Simulation summary

With r2SCAN+rVV10, we obtain for C3H9AsN6O4 (P-1) a m<sub>e</sub>* (8° from [100]) of 0.79 m_0, a m<sub>e</sub>* at 9° from the (010) plane normal of 1.2 m_0 and an electron effective mass along a direction 4° from the reciprocal axis c* of 3.0 m_0.

Calculations on C<sub>14</sub>H<sub>15</sub>FN<sub>2</sub>O<sub>2</sub>S (P-1, #2) with r2SCAN+rVV10 yield an enthalpy of formation of -0.23 eV per atom.

Calculations on La<sub>3</sub>Pd<sub>2</sub>Si<sub>4</sub>Zn<sub>2</sub> (Immm, #71) with r2SCAN yield a single-crystal elastic constant C44 of 51.6 GPa, a single-crystal elastic constant C55 of 45.4 GPa and a single-crystal elastic constant C66 of 46.4 GPa.

Calculations on SrAgZnF6 (C2/c) with r2SCAN yield a computed minimum direct band gap of 1.13 eV.

With r2SCAN+rVV10, we obtain for NpPb<sub>2</sub>S<sub>6</sub>Tl<sub>3</sub> (C2/m, #12) a 6s-projected electron count per Tl site in the occupied bands of 1.9, a band center ε_6s − E<sub>VBM</sub> of occupied Tl states of -4.09 eV, a 6p-projected electron count per Tl site in the occupied bands of 0.9, a 6s-projected electron count per Pb site in the occupied bands of 1.9, a band center ε_6s − E<sub>VBM</sub> of occupied Pb states of -6.58 eV and a 6p-projected electron count per Pb site in the occupied bands of 1.5.

With r2SCAN, we obtain for Au<sub>3</sub>BaCa (Cmcm, #63) (remark: metallic, and in good metals electrons carry most of the heat) a bulk-to-shear modulus ratio of 2.70, a longitudinal wave speed c<sub>L</sub> of 2.86 km/s, a shear wave velocity of 1.42 km/s, a mean acoustic wave velocity of 1.60 km/s, a characteristic Debye temperature Θ of 158 K and an amorphous limit of the lattice thermal conductivity of 0.35 W m-1 K-1.

Calculations on Ti8Ni3Ru (P4/mmm) with r2SCAN yield a CIE 1976 lightness of 80, a redness (a*) of -3, a CIELAB b* of 4 and a metric chroma C*<sub>ab</sub> of 5.

Calculations on CoGeS (P2<sub>1</sub>/c, #14) with r2SCAN yield an energy separation ΔE to the next valence band of 0.00 eV.

In the lab, NaNbO3 (Pbcm) shows a bulk modulus of 157.5 GPa (298 K). In the lab, NaNbO3 (orthorhombic, Pbcm) shows a density of 4.55 g/cm³. Calculations on tetragonal sodium niobate (P4/mbm, #127) with r2SCAN yield an elastic shear modulus of 112 GPa, an E-modulus of 269 GPa, a transverse contraction ratio of 0.20, a D<sub>calc</sub> of 4.58 g/cc, a B of 142 GPa and a universal anisotropy index A^U of 0.71.

Calculations on As<sub>4</sub>NiPd<sub>3</sub>Ti<sub>2</sub>Zr (Pm, #6) with r2SCAN yield a cell volume per atom of 16.6 Å³ per atom.

Calculations on Sc3ZrSn2 (Cmmm) with r2SCAN yield a 3d-projected local density of states at the Fermi level per eV per scandium atom of 0.68, a 4d-projected local density of states at the Fermi level per eV per zirconium atom of 0.87, a 5s-projected local density of states at the Fermi level per eV per tin atom of 0.005 and a 5p-projected local density of states at the Fermi level per eV per tin atom of 0.11.

Calculations on Sc3O2Se2 (C2/m) with r2SCAN yield an ε′(633 nm) of 3.1 and an ε″(633 nm) of 1.7.

With r2SCAN, we obtain for As<sub>2</sub>CaPt (P2/m, #10) a CIE 1976 lightness of 70, a redness (a*) of 0.00, a CIELAB b* of -1 and a metric chroma C*<sub>ab</sub> of 1.

Calculations on Ga<sub>2</sub>Ir<sub>2</sub>LaSr (P-3m1, #164) with r2SCAN yield an ε<sub>2</sub>^inter(3 eV) of 12 and an ε<sub>2</sub>^inter(5 eV) of 4.7.

With r2SCAN, we obtain for CdGaNO (Pca2<sub>1</sub>, #29) an elastic shear modulus of 53.2 GPa, an E-modulus of 143 GPa, a transverse contraction ratio of 0.34, a D<sub>calc</sub> of 6.56 g/cc, a B of 148 GPa and a universal anisotropy index A^U of 0.18.

With r2SCAN+rVV10, we obtain for CsLaTe<sub>4</sub> (P4/nbm, #125) an EFG V<sub>zz</sub> (Cs) of -5.25 ×10²¹ V/m², a quadrupole asymmetry parameter for cesium of 0.00, a Cs quadrupolar coupling magnitude of 0.436 MHz, a max. NQR freq. (Cs) of 0.093 MHz, an EFG V<sub>zz</sub> (La) of 2.01 ×10²¹ V/m² and a quadrupole asymmetry parameter for lanthanum of 0.00.

Calculations on PdZr<sub>2</sub> (I4/mcm, #140) with r2SCAN yield an avg. Bader vol. (Zr) of 19.1 Å^3 and an avg. Bader vol. (Pd) of 22.4 Å^3.

Calculations on C13H15F5OZn (P-1) with r2SCAN+rVV10 yield a cell volume per atom of 9.5 Å³ per atom.

With r2SCAN+rVV10, we obtain for Bi<sub>2</sub>K<sub>2</sub>S<sub>6</sub>Sn (C2/m, #12) a band center ε_5s − E<sub>VBM</sub> of occupied Sn states of -7.94 eV, a 5p-projected electron count per Sn site in the occupied bands of 2.0, a 3p-projected electron count per S site in the occupied bands of 4.8 and a band center ε_3p − E<sub>VBM</sub> of occupied S states of -2.15 eV.

Calculations on KTlGeO4 (P21/m) with r2SCAN yield a 4s-projected electron count per Ge site in the occupied bands of 0.6, a band center ε_4s − E<sub>VBM</sub> of occupied Ge states of -6.15 eV, a 4p-projected electron count per Ge site in the occupied bands of 1.0, a band center ε_4p − E<sub>VBM</sub> of occupied Ge states of -3.36 eV, a 2p-projected electron count per O site in the occupied bands of 5.0 and a band center ε_2p − E<sub>VBM</sub> of occupied O states of -1.86 eV.

Calculations on AgCs<sub>2</sub>F<sub>12</sub>Sc<sub>3</sub> (R-3m, #166) with r2SCAN yield an electron mass m* in the basal (ab) plane of 0.78 m_0 and an electron mass parallel to the c-axis of 0.67 m_0.

With r2SCAN, we obtain for GaNi<sub>6</sub>Ti (P4/mmm, #123) a ρ × λ (worst axis) of 18.5 ×10⁻¹⁶ Ω m² and a current spin polarization of 0.0 %.

Calculations on Mn<sub>2</sub>TaV (Pmma, #51) with r2SCAN yield a Drude plasma frequency of 4.29 eV, a Fermi velocity v<sub>F</sub> (rms) of 4.32 ×10⁵ m/s, a product of electrical resistivity ρ and carrier mean free path λ of 12.8 ×10⁻¹⁶ Ω m², an ω<sub>p</sub>,min of 3.71 eV, a largest principal plasma frequency of 4.68 eV and a resistivity–mean free path product along the best axis of 10.2 ×10⁻¹⁶ Ω m².

Calculations on AlBa<sub>2</sub>C<sub>4</sub>LiN<sub>8</sub> (P2<sub>1</sub>2<sub>1</sub>2<sub>1</sub>, #19) with r2SCAN shifted to the HSE06 gap yield a refractive index n<sub>a</sub> at 589 nm of 1.84, a refractive index n along [010] at λ = 589 nm of 1.93 and a refractive index n in the crystallographic c direction at λ = 589 nm of 1.76.